Calculations on the (110) L21 YCu₂In surface (9.2 Å film) with DFT-r2SCAN yield a calculated Eg of 0.0 eV.
Calculations on tolovkite (IrSbS) (P2₁3) with PBE0 yield a calculated Eg of 2.9 eV.
With DFT-PBEsol, we obtain for RbK₃C₄O₄ (Amm2) a calculated Eg of 2.3 eV.
With DFT-HSE06, we obtain for the (110) surface of Ca2AgIn (Fm-3m) (10.5 Å film) a calculated Eg of 0.0 eV.
Calculations on the (112̄0) CdZn₂S₃ surface (R3m) (3.9 Å film) with DFT-PBEsol yield a calculated Eg of 2.7 eV.
With HSE06+D3(BJ), we obtain for a sheet of SnSb3Te6 (Cm) (1 layer) a calculated Eg of 0.0 eV.
With DFT-HSE06, we obtain for Sr₃LaAg₂Zn₂ (Cm) a calculated Eg of 0.0 eV.
With DFT-PBEsol, we obtain for PbNbF₆ (Fm3̄m) (remark: doubtful: a missing or small moment may come from starting with too little spin, or none) a calculated Eg of 0.0 eV.
With DFT (LDA), we obtain for Rb2SiH5F (I4mm) a calculated Eg of 2.3 eV.
Calculations on Mg₄Pt₃ (R3̄m) with DFT-HSE06 yield a calculated Eg of 0.0 eV.
With r2SCAN+D3(BJ), we obtain for W3SeS4Te (Cm) a calculated Eg of 1.1 eV.
Calculations on VMo3B4 (Pm) with HISS yield a calculated Eg of 0.0 eV.
With DD-r2SCANH, we obtain for CaMgF₄ (P4/mmm) a calculated Eg of 11.7 eV.
With DFT-HSE06, we obtain for the (001) Pt₂Cu₅ surface (C2/c) (17.0 Å film) a calculated Eg of 0.0 eV.
With DFT-r2SCAN, we obtain for Ba₃P₂O₂Se₆ (P3̄m1) a calculated Eg of 1.4 eV.
Calculations on the (111) surface of Ba2MgH6 (Fm-3m) (4.6 Å film) with DFT-HSE06 yield a calculated Eg of 3.8 eV.
Calculations on the (110) Sc₄AgZn₅ surface (P4/mmm) (9.3 Å film) with DFT-HSE06 yield a calculated Eg of 0.0 eV.
With r2SCAN+D3(BJ)-ATM, we obtain for the (010) P₄N₆O surface (Pnnm) (6.9 Å film) a calculated Eg of 2.7 eV.
Calculations on the (110) surface of ScNiAl4 (P21/m) (11.4 Å film) with DFT-PBEsol yield a calculated Eg of 0.0 eV.
With DFT-HSE06, we obtain for the (001) TiNb₅Mo₆ surface (Immm) (13.5 Å film) a calculated Eg of 0.0 eV.
With HSE06+D3(BJ), we obtain for a 2D form of HfVSe₄ (P2₁/m) (1 layer) a calculated Eg of 0.0 eV.
With HSE12s, we obtain for the (110) Ta₈Sn surface (I4/mmm) (6.9 Å film) a calculated Eg of 0.0 eV.
With TASK, we obtain for Na₄AgCl₅ (R3̄m) a calculated Eg of 5.0 eV.
With DFT-PBEsol, we obtain for the (112̄0) Mg₄Pt₂GaSi surface (P6̄m2) (10.8 Å film) a calculated Eg of 0.0 eV.